Calculated properties

InMoO4F in C2/m by GW (G₀W₀@r²SCAN) → calculated least direct gap 6.72 eV, quasiparticle weight at valence top 0.75, quasiparticle weight at conduction bottom 0.80, calculated band gap with spin-orbit coupling 6.62 eV, calculated least direct gap with spin-orbit coupling 6.72 eV